First-principles data

Hf2AuGa3 [Cm, No. 8] by r²SCAN → resistivity times mean free path along worst axis 22.1 ×10⁻¹⁶ Ω m²
Sc6FeRh5 [Immm, No. 71] by r²SCAN → resistivity times mean free path along worst axis 25.9 ×10⁻¹⁶ Ω m²
Sr2Pd4GaSb3 [P-4m2, No. 115] by r²SCAN → resistivity times mean free path along worst axis 21.9 ×10⁻¹⁶ Ω m²
CaMg4Rh [Pmma] by r²SCAN → resistivity times mean free path along worst axis 21.4 ×10⁻¹⁶ Ω m²
Ca2LaAg4 [Immm, No. 71] by r²SCAN → resistivity times mean free path along worst axis 23.3 ×10⁻¹⁶ Ω m²
Ag2AuIn [I-4m2, No. 119] by r²SCAN → resistivity times mean free path along worst axis 9.84 ×10⁻¹⁶ Ω m²
BiCd2HfO6 [R3, No. 146] by r²SCAN → resistivity times mean free path along worst axis 99.7 ×10⁻¹⁶ Ω m², spin polarisation of current -31 %
InBi2 [P21/m, No. 11] by r²SCAN+rVV10 → resistivity times mean free path along worst axis 38.9 ×10⁻¹⁶ Ω m²
Ti2C [Pnma] by r²SCAN → resistivity times mean free path along worst axis 23.0 ×10⁻¹⁶ Ω m²
YAgZn [P63/mmc] by r²SCAN → resistivity times mean free path along worst axis 10.9 ×10⁻¹⁶ Ω m²
Mg3Pt5 [Cmmm, No. 65] by r²SCAN → resistivity times mean free path along worst axis 13.7 ×10⁻¹⁶ Ω m²
YFeIr [Imma, No. 74] by r²SCAN → resistivity times mean free path along worst axis 16.6 ×10⁻¹⁶ Ω m², spin polarisation of current 8 %
CuAl [P6/mmm] by r²SCAN → resistivity times mean free path along worst axis 13.4 ×10⁻¹⁶ Ω m²
CrFe2Ni6 [Fmmm, No. 69] by r²SCAN → resistivity times mean free path along worst axis 14.3 ×10⁻¹⁶ Ω m², spin polarisation of current 43 %
Nb5Mo4Co [P4/mmm, No. 123] by r²SCAN → resistivity times mean free path along worst axis 16.0 ×10⁻¹⁶ Ω m², spin polarisation of current -11 %
SrIrCuSi2 [I-4m2, No. 119] by r²SCAN → resistivity times mean free path along worst axis 15.0 ×10⁻¹⁶ Ω m²